{"compound": "PtNiGeSi", "space_group": "Pmn21", "method": "SevenNet-0 (machine-learned potential)", "remark": "without LO-TO splitting", "ω_max(Γ) [1/cm]": 374}
{"compound": "Ge2SiC", "space_group": "R3m", "system": "(11-20) facet, thickness t = 5.3 Å", "method": "DFT-LDA", "surface energy σ [J/m^2]": 1.12}
{"compound": "C", "space_group": "R-3m", "lab value": "C (graphite, P63/mmc): density = 2.26 g/cm³ (298 K)", "method": "rVV10", "unit cell dimension a [Å]": 2.470, "unit-cell edge length c [Å]": 20.61, "theoretical density [g/cc]": 2.197, "mean nearest-neighbour (NN) spacing [Å]": 1.426, "average interlayer spacing [Å]": 3.436}
{"compound": "MgHfTiO5", "space_group": "Amm2", "method": "SCAN", "mh* (harmonic average over directions) [m₀]": 2.999}
{"compound": "ordered Hf0.25Zr0.5Ti0.25O2", "space_group": "I-4", "method": "HSEsol", "theoretical largest gap near EF [eV]": 4.931, "theoretical energy of the lowest unoccupied state relative to the highest occupied state [eV]": 4.931}
{"compound": "CoCu2", "space_group": "I4/mmm", "system": "(0 0 1) facet, thickness t = 22.5 Å", "method": "GGA-PBE", "magnetic moment per atom [Bohr magnetons per atom]": 0.55}
{"compound": "ordered BaSn0.5Ge2.5", "space_group": "Amm2", "method": "DFT-LDA", "density of states within about 0.4 eV of the Fermi energy [states/eV per atom]": 0.340, "enthalpy of mixing ΔH_mix from the P63/mmc end members BaSn3 and BaGe3 [meV/atom]": 22.51}
{"compound": "CdSn5S6", "space_group": "Pm", "system": "In substituting for Sn (site 3 of 5), 1 in 10", "method": "DFT-LDA", "remark": "doubtful", "total magnetic moment per cell [Bohr magnetons]": 0.432, "max. atomic spin moment ms [Bohr magnetons]": 0.080}
{"compound": "cubic Na3Bi", "system": "Ge_Bi center, 1 in every 8 substituted", "method": "HSE06+D3(BJ)", "remark": "doubtful: the moment doesn't fit the electron count, so bands are partly filled on this k-mesh", "theoretical energy of the lowest unoccupied state relative to the highest occupied state [eV]": 0.000, "total magnetic moment per cell [Bohr magnetons]": 1.25, "max. atomic spin moment ms [Bohr magnetons]": 0.319}
{"compound": "Pd2Al", "space_group": "Pnma", "system": "(0 1 0) facet, thickness t = 8.2 Å", "method": "GGA-PBE", "work function [eV]": 4.60}
{"compound": "ordered K2.5Na0.5SbO4", "space_group": "P2", "method": "GGA-PBE", "remark": "doubtful: it includes the strain energy of another functional's geometry", "enthalpy of mixing ΔH_mix from the P2/c end members K3SbO4 and Na3SbO4 [meV/atom]": 6.887}
{"compound": "SnC", "space_group": "P3m1", "method": "GGA-PBEsol", "unit cell dimension a [Å]": 3.557, "unit-cell edge length c [Å]": 14.54}
{"compound": "CrNiSe2", "space_group": "P-3m1", "method": "GGA-PBEsol", "density of states within about 0.4 eV of the Fermi energy [states/eV per atom]": 0.625, "spin polarisation of the electronic states near the Fermi level [%]": 40.68, "max. atomic spin moment ms [Bohr magnetons]": 2.596}
{"compound": "TaWS2Se2", "space_group": "P-6m2", "system": "Br substituting for S, 1 in 8", "method": "PBE+D3(BJ)", "substitution energy E_sub [eV]": 1.34}
{"compound": "Sr2ZnMoO6", "space_group": "I4/m", "system": "W_Mo center, 1 in every 4 substituted", "method": "optB88-vdW", "remark": "doubtful: it includes the strain energy of another functional's geometry", "substitution energy E_sub [eV]": -0.73}
{"compound": "TiGeSi", "space_group": "C2/c", "system": "(0 0 1) facet, thickness t = 8.6 Å", "method": "GGA-PBEsol", "mean nearest-neighbour (NN) spacing [Å]": 2.546, "z_max − z_min of the slab's atomic positions [Å]": 6.852, "shortest interatomic distance [Å]": 2.466}